Crystal & Symmetry & Theory & Result \\
\hline
AlHfO$_{3}$F & #7 & r2SCAN & D$_{calc}$ 6.95 g cm⁻³; energy above the lowest-energy combination of other phases 109 meV atom⁻¹; atomisation energy per atom 6.80 eV per atom \\
CaSnAs$_{2}$ & #122 & r2SCAN & D$_{calc}$ 4.30 g cm⁻³; energy above the lowest-energy combination of other phases 102 meV atom⁻¹; atomisation energy per atom 3.37 eV per atom \\
Ba$_{3}$HSi$_{5}$B$_{7}$O$_{24}$ & #1 & r2SCAN & D$_{calc}$ 3.60 g cm⁻³; energy above the lowest-energy combination of other phases 43 meV atom⁻¹; atomisation energy per atom 6.40 eV per atom \\
La$_{4}$Ir$_{11}$ & #164 & r2SCAN+rVV10 & D$_{calc}$ 16.04 g cm⁻³; energy above the lowest-energy combination of other phases 20 meV atom⁻¹; atomisation energy per atom 7.29 eV per atom; DOS at the Fermi level 0.84 per eV per atom \\
Pd3Au & P63/mmc & r2SCAN & D$_{calc}$ 13.72 g cm⁻³; energy above the lowest-energy combination of other phases 24 meV atom⁻¹; atomisation energy per atom 3.96 eV per atom; DOS at the Fermi level 1.04 per eV per atom \\
Ga$_{3}$O(NO$_{2}$)$_{3}$(NO$_{3}$)$_{4}$ & #146 & r2SCAN & D$_{calc}$ 2.40 g cm⁻³; energy above the lowest-energy combination of other phases 102 meV atom⁻¹; atomisation energy per atom 3.88 eV per atom \\
RbAgCuVTe$_{4}$ & #40 & r2SCAN & D$_{calc}$ 5.20 g cm⁻³; energy above the lowest-energy combination of other phases 25 meV atom⁻¹; atomisation energy per atom 3.17 eV per atom \\
CsMg$_{6}$(BF$_{4}$)F$_{12}$ & #12 & r2SCAN & D$_{calc}$ 2.97 g cm⁻³; energy above the lowest-energy combination of other phases 37 meV atom⁻¹; atomisation energy per atom 4.95 eV per atom \\
BaZrN$_{2}$ & #129 & PBEsol & D$_{calc}$ 5.99 g cm⁻³; energy above the lowest-energy combination of other phases -99 meV atom⁻¹ \\
Mg$_{2}$Ni$_{3}$O$_{6}$ & #12 & r2SCAN & D$_{calc}$ 5.04 g cm⁻³; energy above the lowest-energy combination of other phases 60 meV atom⁻¹; atomisation energy per atom 4.88 eV per atom \\
Li$_{3}$Y$_{4}$AgSe$_{2}$S$_{6}$ & #166 & r2SCAN & D$_{calc}$ 4.04 g cm⁻³; energy above the lowest-energy combination of other phases 22 meV atom⁻¹; atomisation energy per atom 4.86 eV per atom \\
Fe$_{2}$NiPd & #51 & r2SCAN & D$_{calc}$ 9.11 g cm⁻³; atomisation energy per atom 4.59 eV per atom; DOS at the Fermi level 0.445 per eV per atom \\
Sc$_{14}$Al$_{5}$Hf$_{2}$N$_{12}$ & #51 & r2SCAN & D$_{calc}$ 4.82 g cm⁻³; atomisation energy per atom 6.05 eV per atom; DOS at the Fermi level 0.18 per eV per atom \\
Gd$_{8}$RhTa$_{7}$O$_{32}$ & #5 & r2SCAN & D$_{calc}$ 8.61 g cm⁻³; energy above the lowest-energy combination of other phases 22 meV atom⁻¹; atomisation energy per atom 7.15 eV per atom \\
TaNbSnC & #166 & r2SCAN & D$_{calc}$ 10.53 g cm⁻³; energy above the lowest-energy combination of other phases 85 meV atom⁻¹; atomisation energy per atom 6.74 eV per atom; DOS at the Fermi level 0.30 per eV per atom \\
Cs5Ge3 & C2 & r2SCAN & D$_{calc}$ 3.04 g cm⁻³; energy above the lowest-energy combination of other phases 23 meV atom⁻¹; atomisation energy per atom 2.10 eV per atom; DOS at the Fermi level 0.26 per eV per atom \\
TaNi$_{12}$Si$_{3}$ & #229 & PBEsol & D$_{calc}$ 9.34 g cm⁻³; energy above the lowest-energy combination of other phases 21 meV atom⁻¹; DOS at the Fermi level 0.29 per eV per atom \\
LiHg$_{10}$Zn$_{6}$RuO$_{18}$ & #1 & r2SCAN & D$_{calc}$ 8.69 g cm⁻³; energy above the lowest-energy combination of other phases 143 meV atom⁻¹; atomisation energy per atom 2.83 eV per atom; DOS at the Fermi level 0.07 per eV per atom \\
Sr3Ru5O15(O2) & P-1 & r2SCAN & D$_{calc}$ 4.92 g cm⁻³; atomisation energy per atom 5.01 eV per atom \\
MnCoC & P21/c & r2SCAN & D$_{calc}$ 7.13 g cm⁻³; energy above the lowest-energy combination of other phases 199 meV atom⁻¹; atomisation energy per atom 5.12 eV per atom; DOS at the Fermi level 0.54 per eV per atom \\
NiAu$_{2}$Tl$_{3}$Bi$_{3}$ & #189 & PBEsol & D$_{calc}$ 13.05 g cm⁻³; energy above the lowest-energy combination of other phases 32 meV atom⁻¹; DOS at the Fermi level 0.29 per eV per atom \\
CuScHf$_{3}$Ge$_{4}$Se$_{12}$ & #160 & r2SCAN+D4 & D$_{calc}$ 6.07 g cm⁻³; energy above the lowest-energy combination of other phases 34 meV atom⁻¹ \\
GeSbTe & #156 & r2SCAN+rVV10 & D$_{calc}$ 6.20 g cm⁻³; energy above the lowest-energy combination of other phases 50 meV atom⁻¹; atomisation energy per atom 3.13 eV per atom \\
MgHfS$_{2}$ & #194 & r2SCAN & D$_{calc}$ 6.42 g cm⁻³; energy above the lowest-energy combination of other phases 110 meV atom⁻¹; atomisation energy per atom 5.07 eV per atom \\
Li4Ca3Si2N6 & C2/m & r2SCAN+rVV10 & D$_{calc}$ 2.88 g cm⁻³; energy above the lowest-energy combination of other phases 8 meV atom⁻¹; atomisation energy per atom 4.63 eV per atom \\
La$_{2}$O$_{2}$(O$_{2}$) & #14 & r2SCAN & D$_{calc}$ 6.15 g cm⁻³; atomisation energy per atom 6.31 eV per atom \\
ZrSn(BO$_{3}$)$_{2}$ & #148 & r2SCAN & D$_{calc}$ 4.48 g cm⁻³; energy above the lowest-energy combination of other phases 81 meV atom⁻¹; atomisation energy per atom 6.46 eV per atom \\
K$_{4}$CuCl$_{5}$ & #13 & r2SCAN & D$_{calc}$ 2.16 g cm⁻³; energy above the lowest-energy combination of other phases 25 meV atom⁻¹; atomisation energy per atom 3.27 eV per atom \\
Ca$_{5}$Au$_{2}$Sb & #140 & r2SCAN & D$_{calc}$ 5.15 g cm⁻³; energy above the lowest-energy combination of other phases 27 meV atom⁻¹; atomisation energy per atom 3.32 eV per atom; DOS at the Fermi level 0.49 per eV per atom \\
Sr$_{8}$Co$_{15}$MoO$_{32}$ & #6 & r2SCAN+U & D$_{calc}$ 5.05 g cm⁻³; energy above the lowest-energy combination of other phases 117 meV atom⁻¹ \\
VW4As & I4/mmm & r2SCAN & D$_{calc}$ 14.26 g cm⁻³; energy above the lowest-energy combination of other phases 104 meV atom⁻¹; atomisation energy per atom 6.68 eV per atom; DOS at the Fermi level 0.49 per eV per atom \\
InZr3S6 & P-31m & r2SCAN & D$_{calc}$ 3.57 g cm⁻³; energy above the lowest-energy combination of other phases 11 meV atom⁻¹; atomisation energy per atom 5.31 eV per atom; DOS at the Fermi level 0.35 per eV per atom \\